Q: What does DFT-r2SCAN give for Li substituting for Hg in Cd3HgS3Se (Cm) (1 in 4)?
A: The unit cell dimension a is 15.50 Å, the unit-cell edge length b is 4.174 Å, the c is 7.255 Å, the mean dopant-site bond length (CN = 4) is 2.466 Å and the relative change in volume per atom is -1.643 %.

Q: What does DFT-HSE06 give for a (010)-oriented monoclinic CdHg4ZnS6 surface (Cm) (t_film = 12.2 Å)?
A: The surface energy γ is 0.21 J m⁻².

Q: What does HSE06@PBE give for an isolated sheet of ordered In0.5Al0.125Ga0.375S0.75Se0.25?
A: The VBM depth below vacuum is 6.65 eV.

Task: estimate the DFT-HSE06 result for a neutral missing sulfur atom in rhombohedral ordered SnS0.5Se0.5 (R3m) (vs. pure elements, 28 atoms/cell) (remark: doubtful: it includes the strain energy of another functional's geometry).
Answer: formation enthalpy 2.12 eV

Task: estimate the DFT (LDA) result for antimony at the tin position in orthorhombic RbSn2Cl5 (Fmmm) (substitution level 1/8).
Answer: total spin moment ms of the cell 1 μ_B and max. atomic spin moment ms 0.340 μ_B

Task: estimate the rev-vdW-DF2 result for the (100) surface of SrAu2Sn2 (P21/m) (9.5 Å film).
Answer: computed bandgap 0.00 eV

Task: estimate the DFT-PBEsol result for a neutral S-on-Pd antisite in Pd3Ag2S (P4132) (24-atom cell, from the pure elements).
Answer: formation enthalpy 1.24 eV

Task: estimate the r2SCAN+D3(BJ)-ATM result for the (100) surface of La2ScTe2S2 (I4/mmm) (4.8 Å film).
Answer: WF 3.31 eV

Q: What does DFT-PBEsol give for a (11-20)-oriented hexagonal TiCrAlC surface (P-6m2) (t_film = 5.8 Å)?
A: The WF is 3.58 eV.

Task: estimate the DFT-PBEsol result for a (110)-oriented tetragonal SrSiAs2 surface (I-42d) (t_film = 12.6 Å).
Answer: surface energy γ 0.58 J m⁻²

Q: What does DFT-r2SCAN give for a neutral Ga vacancy in TiPt2Ga (Pmmn) (32-atom cell, from the pure elements)?
A: The formation enthalpy is 1.12 eV.

Task: estimate the DFT-PBEsol result for a (11-20)-oriented trigonal V3WAl2C2 surface (P3m1) (t_film = 4.4 Å).
Answer: WF 4.11 eV